DFT results

Formula  Symmetry  System  Method  Closest phosphorus–magnesium distance, charge state -4 [angstrom]  P displacement from the ideal lattice site, charge state -4 [angstrom]  Closest phosphorus–magnesium distance, charge state -5 [angstrom]  P displacement from the ideal lattice site, charge state -5 [angstrom]
rutile MgF2  P42/mnm  P on Mg's site  DD-RSH-CAM  2.58  1.79  2.53  1.89